Simulation summary

Mo impurity at the Σ5 (210)[001] symmetric tilt grain boundary in face-centered cubic Cu, one Cu atom replaced by solute per 0.86 nm² of GB, 2.6 Å from the boundary plane | r2SCAN (remark: this method missed its lab check) | energy of the segregated solute minus that of the solute on a substitutional site in bulk Cu: -0.17 eV
interfacial Sn in the Cu(111)/Ta-TaN(0001) coincidence interface (Ta-terminated TaN, WC structure type), most compressed Cu site, solute density 1/0.66 nm⁻², coincidence cell 4:3, twist 30°, ε(TaN) = -0.6%, -0.6% | r2SCAN (remark: not checked against measurements; an idealized interface, with no sites tried inside the TaN) | energy of the segregated solute minus that of the solute on a substitutional site in bulk Cu: -0.05 eV
Sn at the coincidence interface of Cu(111) with Ru(0001), substituting on the most open Cu site, one solute atom per 0.72 nm², matched at 13:12 surface cells, rotated by 16.1°, Ru strained by -2.7% and -2.7% | r2SCAN (remark: not checked against measurements; an idealized interface, with no sites tried inside the Ru) | energy of the segregated solute minus that of the solute on a substitutional site in bulk Cu: -0.28 eV
tin at the coincidence-lattice interface of copper (111) with the titanium-terminated (111) face of TiN, one impurity atom per 0.66 nm², near-coincidence match of 4:3 surface cells, in-plane rotation 30°, misfit accommodated by straining TiN -2.4% and -2.4% | RPBE (remark: not checked against measurements; an idealized interface, with no sites tried inside the TiN) | segregation energy at the most stable site, relative to a substitutional site in bulk Cu (negative = favorable segregation): -0.41 eV
Bi at the coincidence interface of Cu(111) with O-terminated α-Al2O3(0001), substituting for Cu 2.7 Å from the interface plane, one solute atom per 0.72 nm², matched at 13:4 surface cells, rotated by 13.9°, Al2O3 strained by -4.2% and -4.2% | r2SCAN (remark: not checked against measurements; an idealized interface, with no sites tried inside the Al2O3; the host has moments that may be an artifact) | energy of the segregated solute minus that of the solute on a substitutional site in bulk Cu: -0.38 eV
Sn at the coincidence interface of Cu(111) with β-Si3N4(0001), one solute atom per 0.50 nm², matched at 9:1 surface cells, rotated by 0°, Si3N4 strained by -0.3% and -0.3% | r2SCAN (remark: not checked against measurements; an idealized interface, with no sites tried inside the Si3N4) | segregation energy at the most stable site, relative to a substitutional site in bulk Cu (negative = favorable segregation): -0.43 eV
Ni at the coincidence interface between Cu(111) and bcc Ta(110), substituting on the most open Cu site, one solute atom per 0.78 nm², matched at 14:10 surface cells, rotated by 10.2°, Ta strained by 3.1% and -2.7% | r2SCAN (remark: not checked against measurements; an idealized interface, with no sites tried inside the Ta) | energy of the segregated solute minus that of the solute on a substitutional site in bulk Cu: -0.29 eV